Task: estimate the r2SCAN result for Ge1 Pt6 Y1 (P4/mmm, tetragonal).
Answer: permittivity at 633 nm (ε1) 7.7 and permittivity at 633 nm (ε2) 27

Task: estimate the r2SCAN result for B4 Ru5 Zn2 (Pbam, orthorhombic).
Answer: permittivity at 633 nm (ε1) 9.6 and permittivity at 633 nm (ε2) 23